First-principles data

Task: estimate the MACE-MPA-0 (machine-learned potential) result for a sheet of Sn2GeTe5Se.
Answer: mixing energy relative to isostructural Sn2GeSe6 and Sn2GeTe6 sheets 9.723 meV atom⁻¹